First-principles data

Formula; Symmetry; Functional; Calculated band gap [eV]
BaMg2AgZn; I4mm; HSE; 0.00